Computed values

| compound | symmetry | system | functional | remark | result |
|---|---|---|---|---|---|
| Hf2Ta3Si4 | P21/c | - | r²SCAN+SOC | - | average DOS within approximately ±0.4 eV of the Fermi level 0.321 states/eV per atom |
| Fe5NiPt6 | Cmmm, #65 | neutral V_Fe (site 2 of 3), 36-atom supercell | PBEsol | - | average DOS within approximately ±0.4 eV of the Fermi level 0.907 states/eV per atom; spin polarization around the Fermi energy -35.20 %; total spin moment ms of the cell 50.1 μB; maximum local spin moment 3.085 μB |
| Ti2Pt2Se7Te | Pm | Ga substituting for Pt (next to 5 Se and 1 Te), 1 in 4 | rVV10 | - | average DOS within approximately ±0.4 eV of the Fermi level 0.517 states/eV per atom |
| In6LaY2 | P6/mmm, #191 | - | r²SCAN+SOC | - | average DOS within approximately ±0.4 eV of the Fermi level 0.444 states/eV per atom |
| ditungsten trinitride (W2N3) | P6_3/mmc, #194 | - | r2SCAN | - | average DOS within approximately ±0.4 eV of the Fermi level 0.349 states/eV per atom |
| NbB2 | P-3m1 | O substituting for B, 1 in 36 | PBEsol | - | average DOS within approximately ±0.4 eV of the Fermi level 0.322 states/eV per atom |
| AgCu2 | P-3m1, #164 | Cd_Ag, site fraction 1/9 | PBEsol | - | average DOS within approximately ±0.4 eV of the Fermi level 0.306 states/eV per atom |
| Ta2N | P-31m | Co substituting for Ta, 1 in 18 | r2SCAN | - | average DOS within approximately ±0.4 eV of the Fermi level 0.360 states/eV per atom; spin polarization around the Fermi energy -6.79 %; total spin moment ms of the cell 2.352 μB; maximum local spin moment 1.909 μB |
| AgCoCu6 | P4/mmm, #123 | - | PBEsol | - | average DOS within approximately ±0.4 eV of the Fermi level 0.709 states/eV per atom; spin polarization around the Fermi energy -54.49 %; maximum local spin moment 1.253 μB |
| IrO4Ti | Pmn2_1, #31 | - | HISS | doubtful: the average over energy may be far from the value at the Fermi level itself, and can even change the other way | average DOS within approximately ±0.4 eV of the Fermi level 0.229 states/eV per atom |
| GaIn6 | C2/m, #12 | neutral V_Ga, 28-atom supercell | HSE06 | - | average DOS within approximately ±0.4 eV of the Fermi level 0.431 states/eV per atom |
| In6Pd5 | C2/m, #12 | - | PBEsol | - | average DOS within approximately ±0.4 eV of the Fermi level 0.350 states/eV per atom |
| MgLa2Cu2 | P4/mbm | - | PBEsol | - | average DOS within approximately ±0.4 eV of the Fermi level 0.902 states/eV per atom |
| C3SbTi4 | P6_3/mmc, #194 | P_C (site 1 of 2), 16.7% P substitution | MVS | - | average DOS within approximately ±0.4 eV of the Fermi level 0.429 states/eV per atom |
| 6H-barium ruthenium trioxide | P6_3/mmc, #194 | Y_Ba (site 1 of 2), site fraction 1/6 | r²SCAN+rVV10 | - | average DOS within approximately ±0.4 eV of the Fermi level 0.597 states/eV per atom |
| NiRuScSi2 | I-4m2, #119 | neutral V_Ni, 25-atom supercell | HSE06 | - | average DOS within approximately ±0.4 eV of the Fermi level 0.345 states/eV per atom |
| Ca4LaSTe7Y3 | P1, #1 | near configuration | HSE06 | - | average DOS within approximately ±0.4 eV of the Fermi level 0.348 states/eV per atom |
| CO2Zr6 | P-31m, #162 | - | LDA | - | average DOS within approximately ±0.4 eV of the Fermi level 0.870 states/eV per atom |
| AlV3Zr2 | R-3m, #166 | Mo_Zr, 12.5% Mo substitution | HSE06 | - | average DOS within approximately ±0.4 eV of the Fermi level 1.017 states/eV per atom |
| Ba2Fe3LaO9 | P-3m1, #164 | neutral La_Ba, 45-atom supercell | r2SCAN | - | average DOS within approximately ±0.4 eV of the Fermi level 0.202 states/eV per atom; spin polarization around the Fermi energy -2.84 %; total spin moment ms of the cell 38.65 μB; maximum local spin moment 3.664 μB |
| orthorhombic ruthenium diboride | - | - | PBEsol | - | average DOS within approximately ±0.4 eV of the Fermi level 0.258 states/eV per atom |
| B2Hf2Mn | P4/mbm, #127 | Re_Mn, site fraction 1/6 | MS-B86bl | - | average DOS within approximately ±0.4 eV of the Fermi level 0.360 states/eV per atom |
| theta-manganese mononitride | - | Ni_Mn, site fraction 1/16 | BEEF-vdW | - | average DOS within approximately ±0.4 eV of the Fermi level 0.462 states/eV per atom; spin polarization around the Fermi energy 9.69 %; maximum local spin moment 3.247 μB |
| InN2Ti4Zn | P-6m2, #187 | neutral Ti_In, 32-atom supercell | HSE06 | - | average DOS within approximately ±0.4 eV of the Fermi level 0.439 states/eV per atom |